DFT results

polar Pca2₁ ZrO2 containing Gd on 6.25% of cation sites together with compensating O-site vacancies on 1.56% of O sites, stress-free, one quasi-random Zr30Gd2O63 cell by r2SCAN+rVV10 → ε_r^S (static, mean) 26.6, static relative permittivity ε_r along the long axis a at constant strain 21.3, static dielectric tensor component ε_22 at constant strain 26.9, static relative permittivity ε_r along the polar c-axis at constant strain 31.7
perovskite modification of SrSnO3, (110) film at 0% biaxial strain, space group P-1, pseudocubic axes a ≤ b, single domain at 0 K and fixed strain by LDA (remark: not checked against measurements; functionals give different space groups) → isotropic average of the static dielectric tensor 16.1, static relative permittivity along the film normal 16.3, total (electronic + ionic) dielectric constant along a 17.0, static permittivity in the b direction 15.7, static dielectric constant along c 15.6
rutile cell of 8 TiO2 formula units with 2 Ti replaced with Y and 1 O atom removed, lowest arrangement found, (101) film clamped to the lattice of RuO2, space group P1, the ideal rutile cell's axes, single domain at 0 K and fixed strain by PBEsol (remark: the same calculation in r2SCAN+rVV10 missed its lab check; the rutile cell is partly reconstructed; the cell is polar, so this may be a frozen ferroelectric's response; undoped rutile TiO2 comes out much too soft) → isotropic average of the static dielectric tensor 41.0, static relative permittivity along the film normal 49.0, total (electronic + ionic) dielectric constant along a 31.7, static permittivity in the b direction 31.7, static dielectric constant along c 59.6
polar orthorhombic (Pca21) HfO2 with Zr on 75% of the cation sites, with the dopants filling adjacent cation planes in turn, normal to the polar phase's c axis, stress-free, Zr24Hf8O64 cell by r2SCAN → ε_r^S (static, mean) 24.7, static relative permittivity ε_r along the long axis a at constant strain 21.2, static dielectric tensor component ε_22 at constant strain 26.9, static relative permittivity ε_r along the polar c-axis at constant strain 25.9
monoclinic P21/c ZrO2 doped with 6.25% Si on the cation sites, clamped to the polar phase's (001) plane at +3% biaxial strain, in its own lowest orientation, one quasi-random Zr30Si2O64 cell by r2SCAN (remark: not checked against measurements) → ε_r^S (static, mean) 19.8, static out-of-plane κ at fixed strain, long and twofold axes in the film plane 21.2, average ion-clamped dielectric constant ε_∞ 4.72, smallest principal component of the clamped static dielectric tensor 17.1, middle principal static relative permittivity at fixed strain 20.7, maximum principal static dielectric constant, strain-clamped 21.4
polar Pca2₁ phase of HfO2 with 18.8 cat.% Ti, stress-free, one quasi-random Hf26Ti6O64 cell by r2SCAN → ε_r^S (static, mean) 31.3, static relative permittivity ε_r along the long axis a at constant strain 23.7, static dielectric tensor component ε_22 at constant strain 35.4, static relative permittivity ε_r along the polar c-axis at constant strain 34.7
P42/nmc tetragonal HfO2, Mg on 3.12% of cation sites, compensating O vacancies on 1.56% of O sites, clamped to the polar phase's (001) plane at +1% biaxial strain, in its own lowest orientation, one quasi-random Hf31MgO63 cell by r2SCAN (remark: the same calculation in r2SCAN+rVV10 missed its lab check; the tetragonal cell is distorted, and is tetragonal only on average) → ε_r^S (static, mean) 28.7, out-of-plane static permittivity at fixed strain, fourfold axis in plane 32.5, smallest principal component of the clamped static dielectric tensor 20.0, middle principal static relative permittivity at fixed strain 30.6, maximum principal static dielectric constant, strain-clamped 35.6
monoclinic P21/c Hf0.5Zr0.5O2 co-doped with Ba (6.25%) and Ta (12.5%) on the cation sublattice, stress-free, one quasi-random Hf13Zr13Ta4Ba2O64 cell by r2SCAN (remark: the monoclinic phase is strongly distorted) → ε_r^S (static, mean) 21.8, smallest principal component of the clamped static dielectric tensor 17.1, middle principal static relative permittivity at fixed strain 22.7, maximum principal static dielectric constant, strain-clamped 25.5
tetragonal (P42/nmc) ZrO2 with Mo on 12.5% of the cation sites and compensating vacancies on 6.25% of the cation sites, stress-free, one quasi-random Zr26Mo4O64 cell by PBEsol (remark: the same calculation in r2SCAN+rVV10 missed its lab check; the tetragonal cell is distorted, and is tetragonal only on average) → ε_r^S (static, mean) 34.7, smallest principal component of the clamped static dielectric tensor 29.0, middle principal static relative permittivity at fixed strain 35.8, maximum principal static dielectric constant, strain-clamped 39.4
polar Pca2₁ ZrO2 containing Ga on 6.25% of cation sites together with compensating O-site vacancies on 1.56% of O sites, (111) film at +3% biaxial strain, one quasi-random Zr30Ga2O63 cell by r2SCAN+rVV10 (remark: not checked against measurements; the polar phase is strongly distorted) → ε_r^S (static, mean) 28.3, through-thickness static dielectric constant at fixed strain 27.7, average ion-clamped dielectric constant ε_∞ 4.93, static relative permittivity ε_r along the long axis a at constant strain 21.4, static dielectric tensor component ε_22 at constant strain 29.8, static relative permittivity ε_r along the polar c-axis at constant strain 33.8
P21/c monoclinic phase of HfO2 with Er dopants at 6.25% of cation sites and charge-neutralizing O vacancies at 1.56% of sites, clamped to the polar phase's (001) plane at -2% biaxial strain, in its own lowest orientation, one quasi-random Hf30Er2O63 cell by PBEsol (remark: not checked against measurements) → ε_r^S (static, mean) 17.1, static κ normal to the film at fixed strain, long axis out-of-plane, 2-fold axis in-plane 15.0, average ion-clamped dielectric constant ε_∞ 4.92, smallest principal component of the clamped static dielectric tensor 14.6, middle principal static relative permittivity at fixed strain 17.9, maximum principal static dielectric constant, strain-clamped 18.7
RP-structured Sr3Hf2O7, (001) film at +2% biaxial strain, space group Cmc21, the ideal Ruddlesden-Popper cell's axes a ≤ b, single domain at 0 K and fixed strain by r2SCAN+rVV10 with PBEsol's Born charges and ε∞ (remark: not checked against measurements; the cell is polar, so this may be a frozen ferroelectric's response) → isotropic average of the static dielectric tensor 31.1, static relative permittivity along the film normal 15.9, total (electronic + ionic) dielectric constant along a 38.7, static permittivity in the b direction 38.7, static dielectric constant along c 15.9
monoclinic (P21/c) Hf0.5Zr0.5O2 with Ho on 6.25% of the cation sites and compensating vacancies on 1.56% of the O sites, stress-free, one quasi-random Hf15Zr15Ho2O63 cell by PBEsol → ε_r^S (static, mean) 19.0, smallest principal component of the clamped static dielectric tensor 16.1, middle principal static relative permittivity at fixed strain 19.6, maximum principal static dielectric constant, strain-clamped 21.3
polar Pca2₁ HfO2 containing Al on 6.25% of cation sites together with compensating O-site vacancies on 1.56% of O sites, (111) film at 0% biaxial strain, one quasi-random Hf30Al2O63 cell by LDA (remark: not checked against measurements) → ε_r^S (static, mean) 23.0, through-thickness static dielectric constant at fixed strain 24.5, average ion-clamped dielectric constant ε_∞ 5.05, static relative permittivity ε_r along the long axis a at constant strain 19.6, static dielectric tensor component ε_22 at constant strain 23.5, static relative permittivity ε_r along the polar c-axis at constant strain 25.8
polar orthorhombic (Pca21) HfO2 with Gd on 3.12% of the cation sites and Nb on 3.12% of the cation sites, stress-free, one quasi-random Hf30GdNbO64 cell by HSE06 → ε_r^S (static, mean) 21.6, static relative permittivity ε_r along the long axis a at constant strain 19.0, static dielectric tensor component ε_22 at constant strain 23.5, static relative permittivity ε_r along the polar c-axis at constant strain 22.3
monoclinic (P21/c) Hf0.5Zr0.5O2 with Ba on 6.25% of the cation sites and compensating vacancies on 3.12% of the O sites, clamped to the polar phase's (111) plane at -2% biaxial strain, in its own lowest orientation, one quasi-random Hf15Zr15Ba2O62 cell by r2SCAN+rVV10 (remark: not checked against measurements) → ε_r^S (static, mean) 19.9, ε_r,⊥ (static, clamped), long axis ~55° and twofold axis ~55° to the film's normal, normal within its acute angle 19.7, average ion-clamped dielectric constant ε_∞ 4.73, smallest principal component of the clamped static dielectric tensor 15.8, middle principal static relative permittivity at fixed strain 20.7, maximum principal static dielectric constant, strain-clamped 23.4
P42/nmc tetragonal Hf0.5Zr0.5O2, Lu on 6.25% of cation sites, compensating O vacancies on 1.56% of O sites, clamped to the polar phase's (111) plane at +2% biaxial strain, in its own lowest orientation, one quasi-random Hf15Zr15Lu2O63 cell by LDA (remark: the same calculation in r2SCAN+rVV10 missed its lab check; the tetragonal cell is distorted, and is tetragonal only on average) → ε_r^S (static, mean) 35.1, static ε^S_33 in the film frame, fourfold axis at ~55° to the film normal 24.8, smallest principal component of the clamped static dielectric tensor 21.2, middle principal static relative permittivity at fixed strain 28.9, maximum principal static dielectric constant, strain-clamped 55.2
monoclinic (P21/c) ZrO2 with Ga on 3.12% of the cation sites and Nb on 3.12% of the cation sites, stress-free, one quasi-random Zr30GaNbO64 cell by r2SCAN → ε_r^S (static, mean) 20.6, smallest principal component of the clamped static dielectric tensor 17.0, middle principal static relative permittivity at fixed strain 21.5, maximum principal static dielectric constant, strain-clamped 23.3
rutile-structured TiO2, (111) film at -2% biaxial strain, space group C2/m, the ideal rutile cell's axes a ≤ b, single domain at 0 K and fixed strain by r2SCAN+rVV10 with PBEsol's Born charges and ε∞ (remark: this method missed its lab check; functionals disagree on whether it's polar; undoped rutile TiO2 comes out much too soft) → isotropic average of the static dielectric tensor 314, static relative permittivity along the film normal 650, total (electronic + ionic) dielectric constant along a 292, static permittivity in the b direction 292, static dielectric constant along c 359
tetragonal polymorph of Hf0.5Zr0.5O2 (P42/nmc) with silicon replacing 6.25% of the host cations, clamped to the polar phase's (111) plane at +3% biaxial strain, in its own lowest orientation, one quasi-random Hf15Zr15Si2O64 cell by r2SCAN+rVV10 (remark: this method missed its lab check; the tetragonal cell is distorted, and is tetragonal only on average) → ε_r^S (static, mean) 28.1, static ε^S_33 in the film frame, fourfold axis at ~55° to the film normal 22.4, smallest principal component of the clamped static dielectric tensor 20.3, middle principal static relative permittivity at fixed strain 25.9, maximum principal static dielectric constant, strain-clamped 38.1
monoclinic P21/c HfO2 doped with 6.25% Ce on the cation sites, clamped to the polar phase's (111) plane at +2% biaxial strain, in its own lowest orientation, one quasi-random Hf30Ce2O64 cell by PBEsol (remark: not checked against measurements) → ε_r^S (static, mean) 20.4, static relative permittivity perpendicular to the film plane, strain held fixed, long axis inclined about 55° and twofold axis about 55° to the normal, the normal within the obtuse monoclinic angle 21.3, average ion-clamped dielectric constant ε_∞ 5.29, smallest principal component of the clamped static dielectric tensor 17.2, middle principal static relative permittivity at fixed strain 21.5, maximum principal static dielectric constant, strain-clamped 22.6
P42/nmc tetragonal HfO2, Co on 6.25% of cation sites, compensating O vacancies on 3.12% of O sites, stress-free, one quasi-random Hf30Co2O62 cell by PBEsol (remark: the same calculation in r2SCAN+rVV10 missed its lab check; the tetragonal cell is distorted, and is tetragonal only on average) → ε_r^S (static, mean) 35.6, smallest principal component of the clamped static dielectric tensor 20.9, middle principal static relative permittivity at fixed strain 32.8, maximum principal static dielectric constant, strain-clamped 53.1
tetragonal (P42/nmc) ZrO2 with Tb on 6.25% of the cation sites and compensating vacancies on 1.56% of the O sites, stress-free, one quasi-random Zr30Tb2O63 cell by PBEsol (remark: the same calculation in r2SCAN+rVV10 missed its lab check) → ε_r^S (static, mean) 43.6, smallest principal component of the clamped static dielectric tensor 22.8, middle principal static relative permittivity at fixed strain 52.8, maximum principal static dielectric constant, strain-clamped 55.2
polar Pca2₁ HfO2 containing Sc on 18.8% of cation sites together with compensating O-site vacancies on 4.69% of O sites, stress-free, one quasi-random Hf26Sc6O61 cell by HSE06 (remark: the polar phase is strongly distorted; a more distorted form of the stress-free polar phase is lower) → ε_r^S (static, mean) 25.0, static relative permittivity ε_r along the long axis a at constant strain 19.6, static dielectric tensor component ε_22 at constant strain 23.1, static relative permittivity ε_r along the polar c-axis at constant strain 32.1
tetragonal (P42/nmc) ZrO2 with Nd on 18.8% of the cation sites and compensating vacancies on 4.69% of the O sites, stress-free, one quasi-random Zr26Nd6O61 cell by PBEsol (remark: the same calculation in r2SCAN+rVV10 missed its lab check; the tetragonal cell is distorted, and is tetragonal only on average; nearer to cubic than to tetragonal) → ε_r^S (static, mean) 34.4, smallest principal component of the clamped static dielectric tensor 30.5, middle principal static relative permittivity at fixed strain 34.3, maximum principal static dielectric constant, strain-clamped 38.3
tetragonal polymorph of ZrO2 (P42/nmc) with silicon replacing 18.8% of the host cations, stress-free, one quasi-random Zr26Si6O64 cell by LDA (remark: the same calculation in r2SCAN+rVV10 missed its lab check; the tetragonal cell is distorted, and is tetragonal only on average) → ε_r^S (static, mean) 26.2, smallest principal component of the clamped static dielectric tensor 20.4, middle principal static relative permittivity at fixed strain 25.3, maximum principal static dielectric constant, strain-clamped 32.8
tetragonal (P42/nmc) HfO2 with Lu on 12.5% of the cation sites and compensating vacancies on 3.12% of the O sites, stress-free, one quasi-random Hf28Lu4O62 cell by PBEsol (remark: the same calculation in r2SCAN+rVV10 missed its lab check; the tetragonal cell is distorted, and is tetragonal only on average) → ε_r^S (static, mean) 39.3, smallest principal component of the clamped static dielectric tensor 23.4, middle principal static relative permittivity at fixed strain 37.1, maximum principal static dielectric constant, strain-clamped 57.3
t-phase (P42/nmc) Hf0.25Zr0.75O2 with an uncompensated O-vacancy concentration of 4.69% of O sites, stress-free, one quasi-random Zr24Hf8O61 cell by PBEsol (remark: the same calculation in r2SCAN+rVV10 missed its lab check) → ε_r^S (static, mean) 58.1, smallest principal component of the clamped static dielectric tensor 20.2, middle principal static relative permittivity at fixed strain 75.0, maximum principal static dielectric constant, strain-clamped 79.1
monoclinic P21/c ZrO2, clamped to the polar phase's (111) plane at +3% biaxial strain, in its own lowest orientation by LDA (remark: not checked against measurements) → ε_r^S (static, mean) 21.1, static relative permittivity perpendicular to the film plane, strain held fixed, long axis inclined about 55° and twofold axis about 55° to the normal, the normal within the obtuse monoclinic angle 21.2, average ion-clamped dielectric constant ε_∞ 5.45, smallest principal component of the clamped static dielectric tensor 17.3, middle principal static relative permittivity at fixed strain 22.2, maximum principal static dielectric constant, strain-clamped 23.8
B1 MgO with 1 substitutional Be on the Mg sublattice per 16-formula-unit supercell, (111) film at 0% biaxial strain, space group R3m, pseudocubic axes a ≤ b ≤ c, single domain at 0 K and fixed strain by LDA (remark: the same calculation in r2SCAN+rVV10 missed its lab check; r2SCAN+rVV10 misses the rise in permittivity seen in real (Be,Mg)O films) → isotropic average of the static dielectric tensor 9.96, static relative permittivity along the film normal 9.78, total (electronic + ionic) dielectric constant along a 9.96, static permittivity in the b direction 9.96, static dielectric constant along c 9.96
SrTiO3 (perovskite, 8 f.u. cell, 4 Ca in place of Sr), one quasi-random cell, (110) film at 0% biaxial strain, space group Pm, pseudocubic axes a ≤ b, single domain at 0 K and fixed strain by LDA (remark: the same calculation in r2SCAN+rVV10 missed its lab check; the perovskite cell's tilts and polarity may come from its cation order; a very soft mode makes the permittivity uncertain normal to the film; for one orientation of the dopants; the cell is polar, so this may be a frozen ferroelectric's response; omits the quantum motion that keeps real SrTiO3 non-polar) → isotropic average of the static dielectric tensor 183, static relative permittivity along the film normal 203, total (electronic + ionic) dielectric constant along a 362, static permittivity in the b direction 45.7, static dielectric constant along c 142
polar Pca2₁ ZrO2 containing Ga on 12.5% of cation sites together with compensating O-site vacancies on 3.12% of O sites, (111) film at +2% biaxial strain, one quasi-random Zr28Ga4O62 cell by PBEsol (remark: not checked against measurements; the polar phase is strongly distorted) → ε_r^S (static, mean) 31.0, through-thickness static dielectric constant at fixed strain 30.0, average ion-clamped dielectric constant ε_∞ 5.29, static relative permittivity ε_r along the long axis a at constant strain 21.3, static dielectric tensor component ε_22 at constant strain 32.3, static relative permittivity ε_r along the polar c-axis at constant strain 39.5